Simulation summary

Calculations on Ge4SSe2Te (P2/m) with vdW-DF3-opt1 yield a calculated band gap of 0.00 eV.
Calculations on AlLi2Pd (F-43m) with LDA yield a calculated band gap of 0.00 eV.
Calculations on In2Ti2O7 (C2/m) (+2% biaxial strain in the (001) plane) with HSE06 yield a calculated band gap of 4.69 eV.
Calculations on AgGa3Y2Zn4 (P-4m2) with HISS yield a calculated band gap of 0.00 eV.
Calculations on Bi2Cs2La2S (I4/mmm) (on the lattice of Cs2Lu2Bi2S) with r2SCAN yield a calculated band gap of 0.00 eV.
With sX-LDA, we obtain for MoSeTe (P-1) a calculated band gap of 0.00 eV.
With PBEsol, we obtain for ScBiGa2O6 (P-3) (on the lattice of YScGa2O6) a calculated band gap of 2.46 eV.
Calculations on Zr2Si (I4/mcm) (+0.75% uniaxial strain along [001]) with HSE06 yield a calculated band gap of 0.00 eV. In the lab, unstrained Zr2Si (tetragonal, I4/mcm) shows a band gap of 0 eV (metallic, no gap).
Calculations on tin(IV) fluoride (C2/c) (at 3 GPa) with HISS yield a calculated band gap of 6.75 eV.
With HSE06, we obtain for Cl5GaNa4 (C2/m) (+2% biaxial strain in the (001) plane, other dimensions held) a calculated band gap of 4.75 eV.
With HSE06, we obtain for AlO6PSc2 (R3) (on the lattice of Sc2VAlO6) a calculated band gap of 4.03 eV.
With revPBE0, we obtain for Al4As3In2P3 (P3m1) (-0.75% biaxial strain in the (0001) plane) a calculated band gap of 2.15 eV.